The point defect C_i in Ca-Mg-Au compound CaMg4Au2 [P42/mnm] was studied in r2SCAN meta-GGA, where its interstitial carbon binding energy equals -2.06 eV, its volume change on inserting one C atom equals 5.8 Å3 and its difference in total cell magnetic moment (with minus without one interstitial C atom) equals 0.00 μ_B.
The point defect C_i in titanium tantalum carbide Ti2TaC2 [C2/c] was studied in r2SCAN meta-GGA, where its interstitial carbon binding energy equals 2.18 eV, its volume change on inserting one C atom equals 0.5 Å3 and its difference in total cell magnetic moment (with minus without one interstitial C atom) equals 0.00 μ_B.
The point defect C_i in rubidium praseodymium boride RbPrB12 [Fm-3m] was studied in r2SCAN meta-GGA (remark: 4f moments left out), where its interstitial carbon binding energy equals -3.39 eV, its volume change on inserting one C atom equals 8.2 Å3 and its difference in total cell magnetic moment (with minus without one interstitial C atom) equals 0.00 μ_B.
The point defect C_i in Hf7SiO16 [P1] was studied in r2SCAN meta-GGA (remark: with the framework broken), where its interstitial carbon binding energy equals -4.28 eV.
Within r2SCAN meta-GGA, the point defect C_i in rock-salt CrN [Fm-3m] is found to have an interstitial carbon binding energy of -5.36 eV, a volume change on inserting one C atom of 11.3 Å3 and a difference in total cell magnetic moment (with minus without one interstitial C atom) of 0.00 μ_B.
The point defect C_i in barium niobium oxide BaNb7O9 [P4/mmm] was studied in r2SCAN meta-GGA, where its interstitial carbon binding energy equals 0.24 eV, its volume change on inserting one C atom equals 6.2 Å3 and its difference in total cell magnetic moment (with minus without one interstitial C atom) equals 0.00 μ_B.
Within r2SCAN+rVV10, interstitial C in BiIn4Te3 [I4/mmm] is found to have an interstitial carbon binding energy of -3.36 eV, a volume change on inserting one C atom of 9.2 Å3 and a difference in total cell magnetic moment (with minus without one interstitial C atom) of 0.00 μ_B.
The point defect C_i in rubidium iridium antimonide RbIr2Sb2 [I4/mmm] was studied in r2SCAN+rVV10 (remark: with the framework broken), where its interstitial carbon binding energy equals -2.86 eV.
The point defect C_i in Zr6ON [R32] was studied in r2SCAN meta-GGA, where its interstitial carbon binding energy equals 1.69 eV, its volume change on inserting one C atom equals 3.3 Å3 and its difference in total cell magnetic moment (with minus without one interstitial C atom) equals 0.00 μ_B.
Within r2SCAN meta-GGA, interstitial C in Hf2Ta2C3 [C2/m] is found to have an interstitial carbon binding energy of 1.17 eV, a volume change on inserting one C atom of -0.2 Å3 and a difference in total cell magnetic moment (with minus without one interstitial C atom) of 0.00 μ_B.
Within r2SCAN+rVV10, the point defect C_i in indium telluride InTe5 [Cm] is found to have an interstitial carbon binding energy of -2.64 eV, a volume change on inserting one C atom of 42.6 Å3 and a difference in total cell magnetic moment (with minus without one interstitial C atom) of 0.00 μ_B.
The point defect C_i in platinum boride PtB [R-3m] was studied in DFT (PBEsol), where its interstitial carbon binding energy equals -2.92 eV, its volume change on inserting one C atom equals 12.0 Å3 and its difference in total cell magnetic moment (with minus without one interstitial C atom) equals 0.00 μ_B.
Within r2SCAN meta-GGA, interstitial C in Hf2TiN [Immm] is found to have an interstitial carbon binding energy of 1.90 eV, a volume change on inserting one C atom of 3.8 Å3 and a difference in total cell magnetic moment (with minus without one interstitial C atom) of 0.00 μ_B.
The point defect C_i in V4SiC2 [Cmcm] was studied in r2SCAN meta-GGA, where its interstitial carbon binding energy equals -2.15 eV, its volume change on inserting one C atom equals 7.0 Å3 and its difference in total cell magnetic moment (with minus without one interstitial C atom) equals 0.00 μ_B.
Within r2SCAN meta-GGA, the point defect C_i in vanadium carbide V4C3 [Cmmm] is found to have an interstitial carbon binding energy of 0.84 eV, a volume change on inserting one C atom of 3.7 Å3 and a difference in total cell magnetic moment (with minus without one interstitial C atom) of 0.00 μ_B.
The point defect C_i in titanium gallium nitride Ti3Ga2N [P4132] was studied in r2SCAN meta-GGA, where its interstitial carbon binding energy equals -2.46 eV, its volume change on inserting one C atom equals 13.6 Å3 and its difference in total cell magnetic moment (with minus without one interstitial C atom) equals 0.00 μ_B.
The point defect C_i in scandium titanium nitride Sc2Ti2N3 [C2/m] was studied in r2SCAN meta-GGA, where its interstitial carbon binding energy equals 1.15 eV, its volume change on inserting one C atom equals -0.1 Å3 and its difference in total cell magnetic moment (with minus without one interstitial C atom) equals 0.00 μ_B.
Within r2SCAN meta-GGA, the point defect C_i in strontium palladium germanide Sr2Pd6Ge [C2/m] is found to have an interstitial carbon binding energy of -1.52 eV, a volume change on inserting one C atom of 13.3 Å3 and a difference in total cell magnetic moment (with minus without one interstitial C atom) of 0.00 μ_B.
The point defect C_i in Cu-Sn compound Cu3Sn [Pmmn] was studied in BEEF-vdW (remark: sensitive to the k-mesh), where its interstitial carbon binding energy equals -3.30 eV.
Within r2SCAN meta-GGA, interstitial C in BiInO4 [Cmmm] is found to have an interstitial carbon binding energy of 1.72 eV, a volume change on inserting one C atom of 24.2 Å3 and a difference in total cell magnetic moment (with minus without one interstitial C atom) of 0.00 μ_B.
Within r2SCAN meta-GGA, the point defect C_i in ordered ScSe0.25S0.75 [Cmmm] is found to have an interstitial carbon binding energy of -2.86 eV, a volume change on inserting one C atom of 15.6 Å3 and a difference in total cell magnetic moment (with minus without one interstitial C atom) of 0.00 μ_B.
Within r2SCAN meta-GGA, interstitial C in YRuO3 [Pnma] is found to have an interstitial carbon binding energy of -3.03 eV, a volume change on inserting one C atom of 9.8 Å3 and a difference in total cell magnetic moment (with minus without one interstitial C atom) of 0.00 μ_B.
Within r2SCAN meta-GGA, the point defect C_i in Mo-Ga compound Mo8Ga41 [R-3] is found to have an interstitial carbon binding energy of -1.62 eV, a volume change on inserting one C atom of 19.8 Å3 and a difference in total cell magnetic moment (with minus without one interstitial C atom) of 0.00 μ_B.
The point defect C_i in yttrium hafnium nitride YHf3N4 [P63/mmc] was studied in r2SCAN meta-GGA (remark: with one N atom pushed out of its site), where its interstitial carbon binding energy equals -3.50 eV and its volume change on inserting one C atom equals 11.5 Å3.
The point defect C_i in La-Rh-Ga compound La5RhGa2 [Pbam] was studied in r2SCAN meta-GGA, where its interstitial carbon binding energy equals -0.09 eV, its volume change on inserting one C atom equals 2.4 Å3 and its difference in total cell magnetic moment (with minus without one interstitial C atom) equals 0.00 μ_B.
Interstitial C in MgB9N [R-3m] was studied in r2SCAN meta-GGA, where its interstitial carbon binding energy equals -3.50 eV, its volume change on inserting one C atom equals 8.6 Å3 and its difference in total cell magnetic moment (with minus without one interstitial C atom) equals 0.00 μ_B.
The point defect C_i in barium niobium oxide Ba2Nb5O9 [P4/mmm] was studied in DFT (PBEsol), where its interstitial carbon binding energy equals -0.01 eV, its volume change on inserting one C atom equals 7.1 Å3 and its difference in total cell magnetic moment (with minus without one interstitial C atom) equals 0.00 μ_B.
Within r2SCAN meta-GGA, the point defect C_i in Sc8C3N [R-3m] is found to have an interstitial carbon binding energy of 1.29 eV, a volume change on inserting one C atom of 0.6 Å3 and a difference in total cell magnetic moment (with minus without one interstitial C atom) of 0.00 μ_B.
Interstitial C in MgHg2Se2S [Cmc21] was studied in r2SCAN+rVV10, where its interstitial carbon binding energy equals -4.59 eV, its volume change on inserting one C atom equals 5.2 Å3 and its difference in total cell magnetic moment (with minus without one interstitial C atom) equals 2 μ_B.
The point defect C_i in lanthanum nickel germanide LaNi5Ge3 [Cmcm] was studied in r2SCAN meta-GGA, where its interstitial carbon binding energy equals -2.08 eV, its volume change on inserting one C atom equals 7.5 Å3 and its difference in total cell magnetic moment (with minus without one interstitial C atom) equals 0.00 μ_B.
The point defect C_i in titanium gallium aluminum germanide Ti4Ga2AlGe5 [I-4m2] was studied in r2SCAN meta-GGA, where its interstitial carbon binding energy equals -0.76 eV, its volume change on inserting one C atom equals 8.3 Å3 and its difference in total cell magnetic moment (with minus without one interstitial C atom) equals 0.00 μ_B.
The point defect C_i in tantalum gallium carbide Ta3GaC [Cmcm] was studied in r2SCAN meta-GGA, where its interstitial carbon binding energy equals -1.43 eV, its volume change on inserting one C atom equals 8.4 Å3 and its difference in total cell magnetic moment (with minus without one interstitial C atom) equals 0.00 μ_B.